Simulation summary

- amorphous Ta0.54Y0.29Zr0.17O2.125: r2SCAN+rVV10 (remark: a learned potential made the glass; this method failed its lab check; its conductivities tend to be low) Allen-Feldman thermal conductivity at 300 K 0.810 W/(m K), thermal diffusivity at 300 K 0.340 mm²/s
- amorphous Al0.7Hf0.23Nb0.07O1.685: r2SCAN+rVV10 (remark: a learned potential made the glass; this method failed its lab check; its conductivities tend to be low) Allen-Feldman thermal conductivity at 300 K 1.09 W/(m K), thermal diffusivity at 300 K 0.430 mm²/s
- amorphous B0.7Si0.3O1.65: r2SCAN+rVV10 (remark: a learned potential made the glass; this method failed its lab check; its conductivities tend to be low) Allen-Feldman thermal conductivity at 300 K 0.644 W/(m K), thermal diffusivity at 300 K 0.399 mm²/s
- amorphous Ge42S35Se23: r2SCAN+rVV10 (remark: a learned potential made the glass; this method failed its lab check; its conductivities tend to be low) Allen-Feldman thermal conductivity at 300 K 0.199 W/(m K), thermal diffusivity at 300 K 0.135 mm²/s
- amorphous Ta51Al31Zr18 oxide: r2SCAN+rVV10 (remark: a learned potential made the glass; this method failed its lab check; its conductivities tend to be low) Allen-Feldman thermal conductivity at 300 K 0.757 W/(m K), thermal diffusivity at 300 K 0.329 mm²/s
- amorphous Si0.61Sr0.2Al0.19O1.705: r2SCAN+rVV10 (remark: a learned potential made the glass; this method failed its lab check; its conductivities tend to be low) Allen-Feldman thermal conductivity at 300 K 0.767 W/(m K), thermal diffusivity at 300 K 0.421 mm²/s
- amorphous Ta91Hf9 oxide: r2SCAN+rVV10 (remark: a learned potential made the glass; this method failed its lab check; its conductivities tend to be low) Allen-Feldman thermal conductivity at 300 K 0.682 W/(m K), thermal diffusivity at 300 K 0.305 mm²/s
- amorphous Ge16Se50Te34: r2SCAN+rVV10 (remark: a learned potential made the glass; this method failed its lab check; its conductivities tend to be low) Allen-Feldman thermal conductivity at 300 K 0.129 W/(m K), thermal diffusivity at 300 K 0.106 mm²/s
- amorphous Si0.56La0.3Mg0.08K0.06O1.68: r2SCAN+rVV10 (remark: a learned potential made the glass; this method failed its lab check; its conductivities tend to be low) Allen-Feldman thermal conductivity at 300 K 0.629 W/(m K), thermal diffusivity at 300 K 0.322 mm²/s
- amorphous Sn0.5Ge0.3W0.2O2.2: r2SCAN+rVV10 (remark: a learned potential made the glass; this method failed its lab check; its conductivities tend to be low) Allen-Feldman thermal conductivity at 300 K 0.546 W/(m K), thermal diffusivity at 300 K 0.263 mm²/s
- amorphous Hf0.52Ti0.26Zr0.22O2: r2SCAN+rVV10 (remark: a learned potential made the glass; this method failed its lab check; its conductivities tend to be low) Allen-Feldman thermal conductivity at 300 K 0.900 W/(m K), thermal diffusivity at 300 K 0.350 mm²/s
- amorphous Zn0.49Ge0.22Hf0.17Sn0.12O1.51: r2SCAN+rVV10 (remark: a learned potential made the glass; this method failed its lab check; its conductivities tend to be low) Allen-Feldman thermal conductivity at 300 K 0.756 W/(m K), thermal diffusivity at 300 K 0.291 mm²/s